Simulation summary

We ran r²SCAN+rVV10 on monoclinic C6 O5 P2 (C2, #5) and found that its mean atomic volume is 12.0 Å^3/atom. We ran r²SCAN+U+rVV10 on monoclinic Mn2O3 (manganese(III) oxide) (C2/c, #15) and found that its crystal density is 5.11 g/cc. When Mn2O3 (bixbyite, Tl2O3 type, Ia-3) is measured, the density is 5.032 g/cm³ (298 K, X-ray density). We ran r²SCAN+rVV10 on rhombohedral La1 Rb2 S2 (R-3m, #166) and found that its total magnetic moment per atom is 0.00 μB/atom. We ran PBE on trigonal Cu2 Hf1 S3 (P31m, #157) and found that its total magnetic moment per atom is 0.00 μB/atom. We ran r²SCAN on La2CuGaO6 (C2/m) and found that its maximum magnetic moment on an individual atom is 0.99 Bohr magnetons, its saturation magnetic polarisation Js is 0.00 T and its min(E_non-FM) − EFM is -50 meV per magnetic atom. When orthorhombic B2 Mg1 Ni2 O6 (Pnnm, #58) is calculated with r²SCAN+U, the crystal density is 4.28 g/cc and the decomposition energy ΔEd (compound minus competing phases) is 18 meV atom⁻¹. We ran r²SCAN on monoclinic K2 O4 Rb1 V1 (Cc, #9) and found that its formation energy is -2.32 eV atom⁻¹. When monoclinic Ba1 Hg1 Te2 (C2/m, #12) is calculated with HSE06, the calculated direct band gap is 1.86 eV.